First-principles data

r2SCAN+rVV10 predicts that a surface N atom (bonded to 5 Ti, and to Si of the adsorbate; level with the adsorbate-free surface's top heavy atom) beside intact adsorbed trisilylamine on clean (100)-oriented TiN surface (at a coverage of 0.86/nm²) (remark: at best metastable, as a reacted form is lower) has a shortest N–Ti bond of 2.15 angstrom, a maximum bond distance r_max(N–Ti) of 2.25 angstrom and a N–Si bond length to the adsorbate of 1.75 angstrom.